compound; case; theory; shortest bond length Zr-O [Å]; longest bond length Zr-O [Å]; bond length Zr-F (to the adsorbate) [Å]
hydroxylated monoclinic ZrO2(-111), with 4.5 bridging OH per nm²; "surface Zr atom (bonded to 7 O, and to F of the adsorbate; 1.2 Å below the adsorbate-free surface's top heavy atom) beside intact adsorbed hexafluorobutadiene, coverage 0.75 per nm²"; r2SCAN+rVV10; 2.05; 2.63; 2.39